Simulation summary

thermal ALD of Mo on Mo(111) using MoCl4 and O2, doses: 10 Pa for 2 s then 100 Pa for 10 s, with 5 s purges; a mean-field microkinetic model on optB88-vdW//rev-vdW-DF2 (worse than guessing on published processes) (remark: this model missed its lab check; saturation is unsure, as dense layers rebuild the surface; no growth of Mo, with solid MoO2 favoured; that may be false, as this functional puts deposition too far uphill); net areal density of Mo atoms added per cycle at 100 °C: 0.00 atoms/nm²; net areal density of Mo atoms added per cycle at 200 °C: 0.00 atoms/nm²; net areal density of Mo atoms added per cycle at 300 °C: 0.00 atoms/nm²; net areal density of Mo atoms added per cycle at 400 °C: 0.00 atoms/nm²